Calculated properties

Crystal & Case & Method & Remark & C 1s XPS peak position on a Fermi-referenced binding-energy scale calibrated with one measured line [eV] \\
\hline
bare NiAl(110) & C atom (bonded to H and 2 C, and to Ni of the surface) of intact adsorbed MgCp2, coverage 1.08 per nm² & RPBE ΔSCF on r2SCAN+rVV10 geometries & its lab check passed, but had no case like this; partly dissociated, with a bond stretched by over 18% & 284.04 \\